Computed values

Within r2SCAN+rVV10, the (100) surface plane of Mo1 N2 O8 (space group #14) (O-terminated, with ON beneath, from the bulk band edges) is found to have a valence band maximum below the vacuum level of 8.74 eV.

The (10-10) surface of SrInAsO (space group P63mc) (ending in half a plane of In2O2 over SrAs) was studied in r2SCAN, where its theoretical energy gap at the surface equals 1.23 eV.

C on As's site in CaGa2As2 (space group P63/mmc) (in the growth that favours it most) was studied in r2SCAN with HSE06 band edges, where its formation energy with the Fermi level at midgap equals 1.15 eV.

Ti on Ta's site in KNaNdTaO5 (space group P4/nmm) was studied in r2SCAN with HSE06 band edges, where its number of unpaired electrons per defect of charge +1 equals 0.00, its number of unpaired electrons per defect of charge 0 equals 1 and its number of unpaired electrons per defect of charge -1 equals 0.00.

The point defect Ca(Na) in sodium copper hydride Na2CuH3 (space group #64) (Wyckoff position 8f (0, 0.15, 0.57)) was studied in HSE06, where its (1+/1-) charge transition level above the VBM equals 2.92 eV and its (1+/1-) charge transition level below the CBM equals 0.73 eV.

P on Si's site in stannite Cu2ZnSiS4 (space group I-42m) was studied in r2SCAN with HSE06 band edges, where its ZPL (h⁺ capture at q = 0) equals 1.54 eV, its Franck–Condon shift for hole capture at charge 0 equals 0.47 eV, its mean energy of the phonons coupled to hole capture by a centre of charge 0 equals 33 meV, its HR factor S, lower limit (h⁺ capture, charge state 0) equals 14.2, its classical NMP hole-capture barrier (initial charge state 0) equals 0.61 eV and its PL peak position for radiative hole capture by the 0 charge state equals 1.07 eV.

Within r2SCAN+rVV10, the (01-2) surface plane of C18H20Cu2I2N2O4S2 (space group #2) (H-terminated, with H, O, C, H, H, HI, CH, H, C2OH and CNS beneath, from the bulk band edges) is found to have an E_vac − E_CBM of 4.41 eV.

The (001) surface plane of manganese uranium nitride MnU2N3 (space group #71) (N-terminated, with U beneath) was studied in r2SCAN, where its work function Φ equals 2.54 eV.

Interstitial W diffusion in C1 Si1 (3C, q=+1, unpaired electrons: 1) was studied in HSE06 (remark: this method missed its lab check), where its migration energy Em for 3D transport equals 1.62 eV.

Within r2SCAN, a random mixed crystal of Ta0.5Hf0.5B2 (space group #191) is found to have a ΔEf of -0.88 eV atom⁻¹.

Within r2SCAN, the (101) surface plane of Mn2RuSn intermetallic (space group #119) (terminated by half a plane of Mn, with Sn beneath) is found to have a work function Φ of 3.94 eV.

The point defect H(i) in Fe1 P1 S1 (space group #14) (at the defect's most favorable μ limit) was studied in r2SCAN with HSE06 band edges, where its formation energy with the Fermi level at midgap equals 1.35 eV.